Simulation summary

Within r2SCAN+rVV10, boron substituting for aluminum at the 180-degree domain wall on (10-10) in wurtzite AlN (zigzag IDB*, +4% biaxial strain perpendicular to c, q = 0, 94 Å² of wall per defect) (remark: not checked against measurements) is found to have a defect–domain-wall binding energy (positive = attractive) of 0.058 eV and an absolute energy difference between the two domains of 0.000 eV.